First-principles data

1. S4SeZn5 [No. 44]: HSE06@PBE calculated smallest direct gap 2.907 eV
2. AsBrSn [No. 156]: DFT (LDA) (remark: without LO-TO splitting) highest zone-center phonon 213 cm⁻¹
3. VS2, sheet, +1% biaxial strain in its plane: hybrid DFT (HSE06) calculated band gap 0.8 eV
4. MoSnTe4 [No. 187]: DFT (LDA) formation energy 0.0 eV per atom